DFT results

| crystal | symmetry | case | theory | remark | result |
|---|---|---|---|---|---|
| monoclinic Nb5Ru | C2/m, #12 | - | SG4 | - | N(E) within ~0.4 eV of EF 0.820 states/eV per atom |
| La3Zn8GaIn3 | P1 | far pair | SOGGA | - | N(E) within ~0.4 eV of EF 0.425 states/eV per atom |
| Pd4Cu3Ga | I4/mmm | - | HSE06 | - | N(E) within ~0.4 eV of EF 0.194 states/eV per atom |
| monoclinic Sc4PSe2S | P2/m, #10 | Cl incorporated on the S sublattice, 1-in-4 replacement | PBEsol | - | N(E) within ~0.4 eV of EF 0.466 states/eV per atom |
| MgZn2-type YbOs2 | - | Lu incorporated on the Yb sublattice, 1-in-12 replacement | TM | doubtful: the cell isn't fully relaxed | N(E) within ~0.4 eV of EF 0.943 states/eV per atom |
| hexagonal iridium monoboride | P63/mmc, #194 | Al incorporated on the B sublattice, 1-in-16 replacement | vdW-DF3-opt1 | - | N(E) within ~0.4 eV of EF 0.163 states/eV per atom |
| tetragonal NbVGe2Sb2 | P4mm, #99 | - | HSE06 | - | N(E) within ~0.4 eV of EF 0.167 states/eV per atom |
| tetragonal La5Ga2Sn | I4/mcm, #140 | - | r2SCAN+rVV10 | - | N(E) within ~0.4 eV of EF 0.981 states/eV per atom |
| ZrS | P4/nmm | Cl substituting for S, 1 in 16 | PBEsol | - | N(E) within ~0.4 eV of EF 0.584 states/eV per atom |
| tetragonal ordered Ta2.5Nb0.5Rh | P-4m2, #115 | neutral missing Rh atom, 32-atom supercell | r2SCAN | - | N(E) within ~0.4 eV of EF 0.737 states/eV per atom |
| CsCl-type ScPd | - | Ag incorporated on the Pd sublattice, with 12.5% silver | HSE06 | doubtful | N(E) within ~0.4 eV of EF 0.507 states/eV per atom |
| tetragonal Sc2Pd2Sn | P4/mbm, #127 | - | LAK | - | N(E) within ~0.4 eV of EF 0.466 states/eV per atom |
| orthorhombic ordered ScSe0.75S0.25 | Cmmm, #65 | P incorporated on the Se sublattice (site 2 of 2), 1-in-12 replacement | HSEsol | - | N(E) within ~0.4 eV of EF 0.400 states/eV per atom |
| hexagonal Ta3V2N5 | P-6m2, #187 | O incorporated on the N sublattice (site 1 of 3), 1-in-20 replacement | HSE06 | - | N(E) within ~0.4 eV of EF 0.095 states/eV per atom |
| tetragonal Fe6CoGe | P4/mmm, #123 | neutral antisite Fe on the Ge sublattice, 32-atom supercell | optB86b-vdW | - | N(E) within ~0.4 eV of EF 0.843 states/eV per atom; spin polarization ratio near the Fermi energy -10.51 %; total magnetization of the cell 62.76 Bohr magnetons; largest single-site spin moment (m_max) 2.337 Bohr magnetons |
| trigonal Ti3InS6 | P-3m1, #164 | neutral missing S atom (site 2 of 3), 30-atom supercell | r2SCAN | - | N(E) within ~0.4 eV of EF 0.531 states/eV per atom |
| IrSn2 | Fm-3m | - | r2SCAN+SOC | - | N(E) within ~0.4 eV of EF 0.396 states/eV per atom |
| monoclinic MgY8S4 | C2/m, #12 | neutral antisite Mg on the Y sublattice (site 1 of 2), 26-atom supercell | HISS | - | N(E) within ~0.4 eV of EF 0.523 states/eV per atom |
| HfCoGe2 | P4/nmm | Ti substituting for Hf, 1 in 8 | r2SCAN | - | N(E) within ~0.4 eV of EF 0.484 states/eV per atom |
| orthorhombic WIrRh2 | Amm2, #38 | neutral missing Rh atom (site 3 of 3), 32-atom supercell | r2SCAN | - | N(E) within ~0.4 eV of EF 0.608 states/eV per atom |
| tetragonal CuMn4GaSe8 | I-4m2, #119 | neutral missing Se atom (next to 1 Ga and 3 Mn), 28-atom supercell | r2SCAN+rVV10 | - | N(E) within ~0.4 eV of EF 0.350 states/eV per atom; spin polarization ratio near the Fermi energy 97.69 %; total magnetization of the cell 32 Bohr magnetons; largest single-site spin moment (m_max) 4.137 Bohr magnetons |
| Pd2NiSn4 | R-3m | - | MS-PBEl | - | N(E) within ~0.4 eV of EF 0.371 states/eV per atom |
| hexagonal close-packed yttrium | - | - | r2SCAN | - | N(E) within ~0.4 eV of EF 1.643 states/eV per atom |
| trigonal Rh2Pt | P-3m1, #164 | neutral antisite Pt on the Rh sublattice, 27-atom supercell | r2SCAN | - | N(E) within ~0.4 eV of EF 1.478 states/eV per atom |